When Rb2LiAlF6 (space group P-3m1) is calculated with PBEsol, the minimum optical phonon frequency ω_min at the Γ point (imaginary modes negative) is 33.06 1/cm, the mean high-frequency relative permittivity is 2.051, the static refractive index n(0) averaged over directions is 1.432 and the double refraction (ne − no) is -0.006. When Hf2Cu (space group P4/mmm) is calculated with PBEsol, the density of states N(E) averaged over approximately EF ± 0.2 eV is 1.033 states/eV per atom, the direction-averaged ωp is 3.463 eV, the intraband plasma frequency ωp (E ∥ ab) is 3.613 eV, the unscreened plasma frequency along c is 3.141 eV, the orientationally averaged ρλ figure of merit is 13.55 10⁻¹⁶ Ω m² and the ρλ perpendicular to the c-axis is 12.19 10⁻¹⁶ Ω m². When Cd4LaY (space group F-43m) is calculated with PBEsol, the average volume per atom is 24.0 Å³/atom. We ran MACE-MPA-0 (machine-learned potential) on V7Pt (space group I4/mmm) and found that its formation energy from the elements is -0.21 eV/atom. We ran PBEsol on TlBiSTe (space group R3m) (in the unit cell of KBiSTe) and found that its computed VBM–CBM gap is 0.47 eV. We ran HSE06 on Lu2B3C (space group Imm2) and found that its computed VBM–CBM gap is 0.00 eV. When SrTiPt (space group P4/nmm) (in the unit cell of SrHfPt) is calculated with HSE06, the density of states N(E) averaged over approximately EF ± 0.2 eV is 0.804 states/eV per atom. We ran PBEsol on Cs4ZnP2 (space group R-3m) and found that its formation energy from the elements is -0.39 eV/atom. We ran r2SCAN on RuRh (space group I41/amd) and found that its calculated density is 12.44 g cm⁻³, its mean NN distance is 2.679 Å, its unit cell dimension a is 3.794 Å, its c is 7.566 Å and its ⟨dNN⟩ (Rh site, 12-fold coordination) is 2.680 Å. We ran HSE12 on La3AuCu2 (space group P4/mmm) and found that its computed VBM–CBM gap is 0.00 eV. When BaPdO3 (space group P63mc) is calculated with PBEsol+U, the average volume per atom is 14.8 Å³/atom. When Ca4Au2AsP (space group P2/m) is calculated with r2SCAN+D3(BJ)-ATM, the computed VBM–CBM gap is 0.19 eV.